{"formula": "La2PtO2", "sg": "P-3m1", "xc": "DD-r2SCANH with spin-orbit coupling", "excess of the least direct gap over the band gap by DD-r2SCANH [eV]": 0.00}
{"formula": "MgNaAs", "sg": "No. 129", "xc": "DD-r2SCANH with spin-orbit coupling", "excess of the least direct gap over the band gap by DD-r2SCANH [eV]": 0.00}
{"formula": "LiSrH3 (strontium lithium hydride)", "sg": "No. 164", "xc": "DD-r2SCANH with spin-orbit coupling", "excess of the least direct gap over the band gap by DD-r2SCANH [eV]": 0.02}
{"formula": "MgZnBe2Se4", "sg": "I-4", "xc": "DD-r2SCANH with spin-orbit coupling", "excess of the least direct gap over the band gap by DD-r2SCANH [eV]": 0.00}
{"formula": "B4O5F2", "sg": "Pnma", "xc": "DD-r2SCANH", "excess of the least direct gap over the band gap by DD-r2SCANH [eV]": 0.23}
{"formula": "LiNa4F5", "sg": "No. 12", "xc": "DD-r2SCANH", "excess of the least direct gap over the band gap by DD-r2SCANH [eV]": 0.00}
{"formula": "ThGeO4 (thorium germanate)", "sg": "No. 88", "xc": "DD-r2SCANH with spin-orbit coupling", "excess of the least direct gap over the band gap by DD-r2SCANH [eV]": 0.00}
{"formula": "AuLi2KO2", "sg": "No. 58", "xc": "DD-r2SCANH with spin-orbit coupling", "excess of the least direct gap over the band gap by DD-r2SCANH [eV]": 0.03}
{"formula": "TaCs3S4", "sg": "No. 62", "xc": "DD-r2SCANH with spin-orbit coupling", "excess of the least direct gap over the band gap by DD-r2SCANH [eV]": 0.00}
{"formula": "LBO (LiB3O5)", "sg": "Pna21", "xc": "DD-r2SCANH", "excess of the least direct gap over the band gap by DD-r2SCANH [eV]": 0.00}
{"formula": "Ba(AsF6)2 (barium hexafluoroarsenate)", "sg": "No. 115", "xc": "DD-r2SCANH with spin-orbit coupling", "excess of the least direct gap over the band gap by DD-r2SCANH [eV]": 0.00}
{"formula": "AlInCdTe4", "sg": "No. 82", "xc": "DD-r2SCANH with spin-orbit coupling", "excess of the least direct gap over the band gap by DD-r2SCANH [eV]": 0.11}
{"formula": "Li2ZrTeO6", "sg": "R3", "xc": "DD-r2SCANH with spin-orbit coupling", "excess of the least direct gap over the band gap by DD-r2SCANH [eV]": 0.35}
{"formula": "Si7O2N7H3", "sg": "No. 1", "xc": "DD-r2SCANH", "excess of the least direct gap over the band gap by DD-r2SCANH [eV]": 0.15}
{"formula": "LaAlSiO5", "sg": "P31", "xc": "DD-r2SCANH with spin-orbit coupling", "excess of the least direct gap over the band gap by DD-r2SCANH [eV]": 0.05}
{"formula": "CdPbOCl2", "sg": "No. 12", "xc": "DD-r2SCANH with spin-orbit coupling", "excess of the least direct gap over the band gap by DD-r2SCANH [eV]": 0.00}